First-principles data

Crystal & Symmetry & System & Theory & Result \\
\hline
Na₂Zn₂AsP & No. 115 & - & DFT-HSE06 & energy of formation -0.34 eV/atom \\
arsenic monosulfide & No. 186 & - & PBEsol+D3(BJ) & density of states within about 0.2 eV of the Fermi level 0.842 states/eV per atom; mean Fermi velocity 3.585 10⁵ m/s \\
HfZr₂Pt₄Ge₄ & No. 71 & - & PET-OMat-S (machine-learned potential) & lowest optical phonon at the zone centre (negative if imaginary) 25.92 cm⁻¹ \\
CeFeGe2 & Cmcm & - & DFT-r2SCAN & energy of formation -0.38 eV/atom \\
Sc₄Pt₂AuNi & No. 166 & at 8 GPa & DFT-r2SCAN & volume 16.8 Å³/atom \\
WAl₅ & No. 155 & -1% biaxial strain in the (10-10) plane & DFT-HSE06 & density of states within about 0.2 eV of the Fermi level 0.250 states/eV per atom; energy relative to the unstrained cell 2.878 meV/atom; mean in-plane stress, positive in tension -3.017 GPa \\
ZrNbIr₁₀ & No. 12 & - & HISS & density of states within about 0.4 eV of the Fermi level 0.435 states/eV per atom \\
Fe₄IrAl₅ & No. 123 & +1.6% biaxial strain in the (001) plane & DFT-PBEsol & density of states within about 0.2 eV of the Fermi level 0.905 states/eV per atom; spin polarisation near the Fermi level -69.98 %; largest spin moment on one atom 0.770 μB; energy relative to the unstrained cell 6.241 meV/atom; mean in-plane stress, positive in tension 4.889 GPa \\